Simulation summary

According to r²SCAN+rVV10, Al2P2Se6 [R3] has a valence-band separation Ev1 − Ev2 of 1.33 eV.